Computed values

When BaRuAs in P4/nmm, tetragonal (ε_biax = -2% in the (001) plane) is calculated with PBEsol, the electronic DOS in a window of about ±0.2 eV centered on the Fermi energy is 0.759 states/eV per atom, the E_strained − E_unstrained is 8.031 meV atom⁻¹ and the average in-plane stress (tensile positive) is -2.249 GPa.
We ran HISS+SOC on BaIrRhO₆ in P312, trigonal (uniaxial strain ε = -0.5% along [0001]) (remark: doubtful) and found that its calculated E_g^dir is 0.482 eV.
We ran PET-OMat-S (machine-learned potential) on Ca₂V₂O₇ in P1̄, triclinic and found that its cell volume per atom is 13.8 Å^3/atom.
When CdHgZnSe₃ in P3m1, trigonal is calculated with PBEsol (remark: without LO-TO splitting), the top zone-centre optical mode is 215 cm^-1.